We ran r2SCAN+rVV10 on the (121) surface of BaGa2As2 in P21/c (ending in Ga over Ga and BaGaAs) and found that its specific surface energy is 0.59 J m⁻².

When the (110) surface of PtCu4 in I4/m (ending in Cu over Cu and Pt) is calculated with r2SCAN, the specific surface energy is 1.78 J m⁻².

We ran r2SCAN on the (1 1 0) double perovskite Ba2ScNbO6 surface (terminated by half a plane of O over half a plane of O and Ba2ScNbO2) and found that its specific surface energy is 1.37 J m⁻².

When the (10-14) Ba2TeSe surface in R-3m (terminated by Ba2TeSe over Ba2TeSe) is calculated with r2SCAN+rVV10, the specific surface energy is 0.40 J m⁻².

When the (0 0 1) NiPdTe surface in Pnma (terminated by Te over Pd) is calculated with r2SCAN, the specific surface energy is 1.10 J m⁻².

We ran r2SCAN+rVV10 on the (001) surface of Y5PTe5 in C2/m (ending in half a plane of Te over Te and Y) and found that its specific surface energy is 0.72 J m⁻².

We ran r2SCAN on the (1 1 1) fcc Cs surface (terminated by Cs over Cs) and found that its specific surface energy is 0.07 J m⁻².

We ran r2SCAN on the (0 0 1) Ti4VRh3 surface in I4/mmm (terminated by half a plane of Rh over 2 Ti) and found that its specific surface energy is 2.27 J m⁻².

When the (21-34) La3YO6 surface in R-3 (terminated by LaO over LaO and La2Y2O8) is calculated with r2SCAN, the specific surface energy is 0.98 J m⁻².

When the (1 0 3) NdNi2Si2 surface in I4/mmm (terminated by Ni over Si) is calculated with r2SCAN, the specific surface energy is 1.44 J m⁻².

We ran r2SCAN on the (11-20) LiNbO3-type MgTiO3 surface (terminated by O over O and O) and found that its specific surface energy is 1.55 J m⁻².

We ran r2SCAN+rVV10 on the (111) surface of Ca5GeSe6 in C2/m (ending in Ca2Se2 over CaGeSe2) and found that its specific surface energy is 0.73 J m⁻².

When a (1 0 0)-oriented surface of sørensenite (Na4Be2SnSi6O18·2H2O) (terminated by half a plane of Be over 2 O) is calculated with r2SCAN, the specific surface energy is 0.68 J m⁻².

We ran r2SCAN on the (2 0 -1) Hf2Zr2C3 surface in C2/m (terminated by Hf over C) and found that its specific surface energy is 2.71 J m⁻².

We ran r2SCAN on the (0 0 1) LuNbO4 surface in P2/c (terminated by O over O and LuNb) and found that its specific surface energy is 1.16 J m⁻².

We ran r2SCAN on the (1 0 1) ScCoSi surface in Pnma (terminated by ScSi over Sc) and found that its specific surface energy is 1.58 J m⁻².

When the (11-20) surface of HfZr3Ru4 in R-3m (ending in HfZr3Ru4 over HfZr3Ru4) is calculated with r2SCAN, the specific surface energy is 2.35 J m⁻².

We ran r2SCAN on the (0 1 0) SrNb2O6 surface in C2/m (terminated by SrNb2O6 over SrNb2O6) and found that its specific surface energy is 0.92 J m⁻².

When the (1 1 1) brannerite-type CuV2O6 surface in C2/m (terminated by O over 2 O) is calculated with r2SCAN, the specific surface energy is 0.48 J m⁻².

We ran r2SCAN on the (1 0 0) K2Cu(CO3)2 surface in Fdd2 (terminated by O over KCO, O and Cu) and found that its specific surface energy is 0.37 J m⁻².

When the (11-21) ErZnTl surface in P63/mmc (terminated by half a plane of Er over ZnTl) is calculated with r2SCAN, the specific surface energy is 1.16 J m⁻².

When the (2 0 -1) Ta2Te3 surface in C2/m (terminated by Te over Te and Te) is calculated with r2SCAN+rVV10, the specific surface energy is 0.18 J m⁻².

When the (0 1 1) YPSe3S surface in P-1 (terminated by Se (out of YSe) over Se, P, Y (out of YSe) and S) is calculated with r2SCAN+rVV10, the specific surface energy is 0.27 J m⁻².

We ran r2SCAN+rVV10 on the (0 1 1) BaIn2Te2S2 surface in Cccm (terminated by Te over S) and found that its specific surface energy is 0.32 J m⁻².

When the (01-11) hexagonal Ge2Sb2Te5 surface in P-3m1 (terminated by Te over Ge) is calculated with r2SCAN+rVV10, the specific surface energy is 0.43 J m⁻².

When the (1 0 0) YZr4N4 surface in I4/m (terminated by half a plane of Y over ZrN) is calculated with r2SCAN, the specific surface energy is 1.86 J m⁻².

When the (1 1 0) Ru2AlSn surface in Fm-3m (terminated by Ru2AlSn over Ru2AlSn) is calculated with r2SCAN, the specific surface energy is 1.87 J m⁻².

We ran r2SCAN on the (0 1 0) marcasite-type CrSb2 surface (terminated by Sb over Cr) and found that its specific surface energy is 0.85 J m⁻².

When the (100) surface of GdAl in Cmcm (ending in Gd over 2 Al) is calculated with r2SCAN, the specific surface energy is 1.29 J m⁻².

We ran r2SCAN on the (0 0 1) Ca3MgSi2O8 surface in P21/c (terminated by O (out of CaO2) over CaO (out of CaO2), Si, SiO2, Ca, CaO3, O, Mg, Mg, O, CaO3, Ca, SiO2, Si, CaO2, CaO2 and Si) and found that its specific surface energy is 1.19 J m⁻².

We ran r2SCAN on the (1 0 3) MgIr3Ga2 surface in P4/mmm (terminated by MgIr3Ga2 over MgIr3Ga2) and found that its specific surface energy is 1.90 J m⁻².

We ran r2SCAN on the (1 0 0) Ca4Ni3(CN)2C surface in C2/m (terminated by Ca over N) and found that its specific surface energy is 0.90 J m⁻².